## perovskite-type BaTiO3 with 2 Gd and 1 vacancy, both on the Ba sublattice, per 8 formula units, lowest arrangement found, stress-free, space group P4mm, pseudocubic axes a ≤ b ≤ c
PBEsol results
remark: not checked against measurements; functionals give different forms of the perovskite cell; the cell is polar, so this may be a frozen ferroelectric's response; includes local shifts around the defects
polarization estimated from nominal ionic charges: 51.0 μC/cm²

## perovskite BaTiO3 with 1 Ca for Ti and 1 O vacancy in 8 formula units, lowest arrangement found, stress-free, space group Pm, pseudocubic axes a ≤ b ≤ c
LDA results
remark: not checked against measurements; functionals give different space groups; the cell is polar, so this may be a frozen ferroelectric's response; includes local shifts around the defects
polarization estimated from nominal ionic charges: 18.1 μC/cm²

## anatase TiO2:Nd,Ta (1 Nd and 1 Ta at Ti sites, 16-formula-unit cell), lowest arrangement found, stress-free, space group P1, the ideal anatase cell's axes a ≤ b
r2SCAN+rVV10 results
remark: not checked against measurements; functionals disagree on whether it's polar; the cell is polar, so this may be a frozen ferroelectric's response; includes local shifts around the defects
polarization estimated from nominal ionic charges: 5.8 μC/cm²

## Ba-substituted perovskite SrTiO3 (4 Ba on Sr sites per 8 formula units), one quasi-random cell, (111) film clamped to the lattice of SrRuO3, space group Cc, pseudocubic axes a ≤ b ≤ c
r2SCAN+rVV10 results
remark: not checked against measurements; for one orientation of the dopants; the cell is polar, so this may be a frozen ferroelectric's response; omits the quantum motion that keeps real SrTiO3 non-polar; includes local shifts around the defects
polarization estimated from nominal ionic charges: 15.6 μC/cm²

## perovskite phase of PbTiO3, (111) film at -2% biaxial strain, space group Cm, pseudocubic axes a ≤ b ≤ c
LDA results
remark: not checked against measurements; functionals give different space groups; the cell is polar, so this may be a frozen ferroelectric's response; one mode may be slightly unstable
polarization estimated from nominal ionic charges: 40.0 μC/cm²

## anatase TiO2:B,Ta (1 B and 1 Ta at Ti sites, 16-formula-unit cell), lowest arrangement found, stress-free, space group P1, the ideal anatase cell's axes a ≤ b
LDA results
remark: not checked against measurements; the cell is polar, so this may be a frozen ferroelectric's response; includes local shifts around the defects
polarization estimated from nominal ionic charges: 11.3 μC/cm²

## perovskite SrTiO3 with 4 Ca for Sr and 4 Hf for Ti in 8 formula units, one quasi-random cell, stress-free, space group P1, pseudocubic axes a ≤ b ≤ c
r2SCAN+rVV10 results
remark: not checked against measurements; the perovskite cell's tilts and polarity may come from its cation order; the cell is polar, so this may be a frozen ferroelectric's response; omits the quantum motion that keeps real SrTiO3 non-polar; includes local shifts around the defects
polarization estimated from nominal ionic charges: 8.5 μC/cm²

## perovskite superlattice with SrTiO3 and CaTiO3 layered parallel to the (001) plane, 3 and 1 cation planes in turn, stress-free, space group Pmc21, pseudocubic axes a ≤ b
LDA results
remark: not checked against measurements; the cell is polar, so this may be a frozen ferroelectric's response; omits the quantum motion that keeps real SrTiO3 non-polar
polarization estimated from nominal ionic charges: 8.5 μC/cm²

## perovskite BaTiO3:Mg,Nb (1 Mg_Ti + 2 Nb_Ti per 8 f.u.), lowest arrangement found, stress-free, space group Cm, pseudocubic axes a ≤ b ≤ c
LDA results
remark: not checked against measurements; the cell is polar, so this may be a frozen ferroelectric's response; includes local shifts around the defects
polarization estimated from nominal ionic charges: 12.3 μC/cm²

## rutile TiO2 with 1 La for Ti and 1 V for Ti in 16 formula units, lowest arrangement found, stress-free, space group P1, the ideal rutile cell's axes a ≤ b
r2SCAN+rVV10 results
remark: not checked against measurements; the rutile cell is partly reconstructed; the rutile cell can't hold a distortion that may lower it; the cell is polar, so this may be a frozen ferroelectric's response; undoped rutile TiO2 comes out much too soft; includes local shifts around the defects
polarization estimated from nominal ionic charges: 6.2 μC/cm²

## a (110) superlattice of perovskite SrTiO3 and SrHfO3, 2 and 2 cation planes in turn, stress-free, space group Pc, pseudocubic axes a ≤ b
r2SCAN+rVV10 results
remark: not checked against measurements; the cell is polar, so this may be a frozen ferroelectric's response; omits the quantum motion that keeps real SrTiO3 non-polar
polarization estimated from nominal ionic charges: 11.8 μC/cm²

## BaTiO3 (perovskite, 8 f.u. cell, 1 Nb in place of Ti, 1 N in place of O), lowest arrangement found, stress-free, space group Cm, pseudocubic axes a ≤ b ≤ c
r2SCAN+rVV10 results
remark: not checked against measurements; the cell is polar, so this may be a frozen ferroelectric's response; includes local shifts around the defects
polarization estimated from nominal ionic charges: 25.2 μC/cm²

## perovskite SrTiO3 with 6 Ba for Sr and 6 Hf for Ti in 8 formula units, one quasi-random cell, stress-free, space group Cm, pseudocubic axes a ≤ b ≤ c
PBEsol results
remark: not checked against measurements; the cell is polar, so this may be a frozen ferroelectric's response; omits the quantum motion that keeps real SrTiO3 non-polar; includes local shifts around the defects
polarization estimated from nominal ionic charges: 8.0 μC/cm²

## perovskite phase of NaTaO3, (001) film at +2% biaxial strain, space group Amm2, pseudocubic axes a ≤ b
LDA results
remark: not checked against measurements; the cell is polar, so this may be a frozen ferroelectric's response; its symmetry isn't settled; the soft mode is very sensitive to the pseudopotentials
polarization estimated from nominal ionic charges: 8.3 μC/cm²

## perovskite BaTiO3 with 2 Na for Ba and 2 Nb for Ti in 8 formula units, one quasi-random cell, stress-free, space group Cm, pseudocubic axes a ≤ b ≤ c
PBEsol results
remark: not checked against measurements; the cell is polar, so this may be a frozen ferroelectric's response; includes local shifts around the defects
polarization estimated from nominal ionic charges: 21.3 μC/cm²

## perovskite BaTiO3:Zn,Nb (1 Zn_Ti + 2 Nb_Ti per 8 f.u.), lowest arrangement found, stress-free, space group Cm, pseudocubic axes a ≤ b ≤ c
r2SCAN+rVV10 results
remark: not checked against measurements; the cell is polar, so this may be a frozen ferroelectric's response; includes local shifts around the defects
polarization estimated from nominal ionic charges: 17.6 μC/cm²